Calculated properties

* pair of bare Cu(111) and, as its reference, amorphous SiO2 with 4.1 OH/nm², initial uptake of HfCl4 after the inhibitor pyrrole (100 Pa; a layer with a one-molecule gap in each cell wherever it stays), 10 Pa precursor partial pressure: transition-state theory on r2SCAN+rVV10 (no better than guessing on published processes) (remark: this method missed its lab check on sticking probabilities; first steps on ideal surfaces, not a film's selectivity; one patch of a glass that a learned potential made; the slab has a lower form; this approach missed its lab check on selectivity; uptake on Cu(111) is rough; uptake on SiO2 is rough) log10(R_Cu(111)/R_SiO2) for uptake at 150 °C 0.0, log10(R_Cu(111)/R_SiO2) for uptake at 250 °C 0.0